First-principles data

Calculations on NbV7B8 (space group C2) with r2SCAN yield a mean nearest-neighbour (NN) distance of vanadium for a coordination number of 7 of 2.270 angstrom and a mean nearest-neighbour (NN) distance of niobium for a coordination number of 7 of 2.316 angstrom.